DFT results

1. clean c-TaN(100), distorted, tetrakis(ethylmethylamido)hafnium adsorbed, 1.54 nm² supercell: r2SCAN+rVV10 (remark: not checked against measurements; a structure isn't fully relaxed; the ideal slab's distortion is peculiar to this cell) non-dissociative adsorption energy (negative if bound) -3.87 eV
2. non-crystalline SiO2 with 4.1 surface OH groups per square nanometer, reaction O-H* + MoO2Cl2 → O-MoO2Cl* + HCl at a full inhibitor layer of (dimethylamino)dimethyl(3,3,3-trifluoropropyl)silane (bound by SiMe2(C2H4CF3)(NMe2) + H* → SiC5H10F3* + C2H7N; 2.1 per nm²), in-plane cell area 1.45 nm², pressure of the gas 10 Pa: transition-state theory on r2SCAN+rVV10 (remark: not checked against measurements; an unconfirmed saddle; one patch of a glass that a learned potential made; the slab has a lower form; with estimated vibrations) Ea(from adsorbed state, 400 °C) in the Arrhenius rate law 0.77 eV, base-10 logarithm of the Arrhenius A factor for reaction from the adsorbed precursor state in s⁻¹ at 400 °C 11.6, log10(k/s⁻¹) from the adsorbed state at 400 °C 5.9, common logarithm of the rate coefficient for the reverse process (per second) at 400 °C 11.7, log10 of the reaction probability at 400 °C -7.6
3. clean Ru(0001) surface, reaction Ru(tmm)(CO)3 → Ru(tmm)(CO)3* (between the inhibitors; Ru(tmm)(CO)3 = tricarbonyl(trimethylenemethane)ruthenium) at a full inhibitor layer of butyl(dimethylamino)dimethylsilane (bound by SiMe2(nBu)(NMe2) → SiC8H20N* + ½ H2; 1.9 per nm²), in-plane cell area 1.57 nm², pressure of the gas 10 Pa: transition-state theory on r2SCAN+rVV10 (remark: not checked against measurements; from a constrained structure, not a true saddle; the inhibitors move aside, over an unknown barrier; the top may be a constrained point on the way into the layer; with estimated vibrations) base-10 logarithm of the Arrhenius A factor for reaction from the adsorbed precursor state in s⁻¹ at 250 °C 12.1, log10(k/s⁻¹) from the adsorbed state at 250 °C 9.4
4. clean Pt(111) surface, bis(2,4-dimethylpentadienyl)ruthenium adsorbed, 1.07 nm² supercell: RPBE//r2SCAN+rVV10 (remark: not checked against measurements; its electronic state is in doubt; the adsorbed molecule has a nearly broken bond) non-dissociative adsorption energy (negative if bound) 0.88 eV
5. Mo(110), with half a layer of O in threefold hollows (2×1), reaction [C6H6N]* + MoO2Cl2 → Cl* + [C6H6N]MoO2Cl at a full inhibitor layer of aniline (bound by aniline → C6H6N* + ½ H2; 3.9 per nm²), 1.82 nm² cell: optB88-vdW//r2SCAN+rVV10 (remark: not checked against measurements) ΔEr for forming the adsorbed products from the non-interacting reactants -0.42 eV, ΔE, separated reactants → separated products 0.32 eV
6. clean Cu(111) surface, bis(ethylcyclopentadienyl)ruthenium adsorbed on a full inhibitor layer of butylsilane (bound by SiH3(nBu) → SiC4H11* + ½ H2; 6.1 per nm²), less one molecule per cell,, 1.48 nm² supercell: optB88-vdW//r2SCAN+rVV10 (remark: not checked against measurements) non-dissociative adsorption energy (negative if bound) -1.12 eV
7. clean, unfunctionalized surface of amorphous HfO2, tricarbonyl(trimethylenemethane)ruthenium adsorbed on a full inhibitor layer of (dimethylamino)trimethylsilane (bound by SiMe3(NMe2) → SiC3H9* + C2H6N*; 0.8 per nm²), 1.19 nm² supercell: ωB97M-V//r2SCAN+rVV10 (remark: not checked against measurements; one patch of a glass that a learned potential made) non-dissociative adsorption energy (negative if bound) -1.04 eV
8. amorphous WO3 with 4.1 OH per nm² (a model of tungsten's native oxide), carrying the product of Mo(C6H6)2 → Mo(C6H6)* + C6H6, reaction Mo(C6H6)* + H2 → Mo(H2)* + C6H6, 1.46 nm² cell: rev-vdW-DF2//r2SCAN+rVV10 (remark: not checked against measurements; one patch of a glass that a learned potential made; the precursor's own reaction is doubtful; the reference surface relaxed to a lower form) ΔE, separated reactants → separated products 1.14 eV